First-principles data

With DD-PBE0 on HSE06 geometries, we obtain for In on Ga's site next to a vacancy of O in β-Ga2O3 (space group C2/m) (charge +1, spin 1/2, on the Ga site with 4 O at a mean 1.84 Å and the O site with 3 Ga at a mean 1.91 Å, about Cs symmetry, nucleus: Ga with 6 O at 1.92 to 2.08 Å, 3.53 Å from the atom with the most spin, mean of 2 alike) (remark: this charge is never the stable one; the isotropic part lacks core polarization) an A$_{iso}$(⁶⁹Ga) of 23.3 MHz and a ⁶⁹Ga anisotropic hyperfine parameter b (A∥ = a + 2b) of 1.09 MHz.
With r²SCAN on HSE06 geometries, we obtain for Pt at an interstitial site (Pt$_\text{i}$) in GaN (charge +1, spin 1/2, about C1 symmetry, nucleus: Ga with 4 N at 1.90 to 1.95 Å, 3.6 Å from the atom with the most spin) (remark: the isotropic part lacks core polarization; in a test radical the isotropic part was over 25% off the all-electron value) an A$_{iso}$(⁶⁹Ga) of -32.2 MHz and a ⁶⁹Ga anisotropic hyperfine parameter b (A∥ = a + 2b) of 1.43 MHz.